Simulation summary

Formula	Space group	Functional	Result
Rb3Tm2BiS6	C2/m	r2SCAN+rVV10	electrons per atom (filled shells, S 3p) 4.9; band centre from the valence band top (filled shells, S 3p) -1.63 eV
K3PO4·7H2O	P21	r²SCAN	electrons per atom (filled shells, K 3p) 6.0; band centre from the valence band top (filled shells, K 3p) -11.37 eV; electrons per atom (filled shells, H 1s) 0.4; band centre from the valence band top (filled shells, H 1s) -6.74 eV; electrons per atom (filled shells, P 3p) 1.1; band centre from the valence band top (filled shells, P 3p) -4.15 eV
PbCrPuO6	P-31c	r2SCAN+U	electrons per atom (filled shells, Pu 6d) 1.6; band centre from the valence band top (filled shells, Pu 6d) -4.43 eV; electrons per atom (filled shells, Pu 5f) 4.7; band centre from the valence band top (filled shells, Pu 5f) -2.70 eV; electrons per atom (filled shells, O 2p) 4.6; band centre from the valence band top (filled shells, O 2p) -3.27 eV
Ni7GaSb2	I4/mmm	r²SCAN	electrons per atom (filled shells, Ni 3d) 8.9; band centre from the Fermi level (filled shells, Ni 3d) -1.79 eV; electrons per atom (filled shells, Ga 4s) 1.3; band centre from the Fermi level (filled shells, Ga 4s) -7.68 eV; electrons per atom (filled shells, Ga 4p) 2.6; band centre from the Fermi level (filled shells, Ga 4p) -4.17 eV
PrCuIn	P-62m	r²SCAN	electrons per atom (filled shells, Pr 5d) 2.3; band centre from the Fermi level (filled shells, Pr 5d) -1.95 eV; electrons per atom (filled shells, Cu 3d) 9.7; band centre from the Fermi level (filled shells, Cu 3d) -3.14 eV; electrons per atom (filled shells, In 5s) 1.2; band centre from the Fermi level (filled shells, In 5s) -5.65 eV
La2PdCuGe4	Amm2	r²SCAN	electrons per atom (filled shells, Cu 3d) 9.7; band centre from the Fermi level (filled shells, Cu 3d) -3.59 eV; electrons per atom (filled shells, Ge 4s) 1.4; band centre from the Fermi level (filled shells, Ge 4s) -8.71 eV; electrons per atom (filled shells, Ge 4p) 2.8; band centre from the Fermi level (filled shells, Ge 4p) -3.03 eV
La2MgIr3Sn4	P-4m2	r²SCAN	electrons per atom (filled shells, Sn 5s) 1.4; band centre from the Fermi level (filled shells, Sn 5s) -7.90 eV; electrons per atom (filled shells, Sn 5p) 2.8; band centre from the Fermi level (filled shells, Sn 5p) -3.08 eV
BiZnInF6	P312	r²SCAN	electrons per atom (filled shells, In 5s) 1.9; band centre from the valence band top (filled shells, In 5s) -0.96 eV; electrons per atom (filled shells, In 5p) 0.4; band centre from the valence band top (filled shells, In 5p) -4.01 eV; electrons per atom (filled shells, F 2p) 5.7; band centre from the valence band top (filled shells, F 2p) -4.11 eV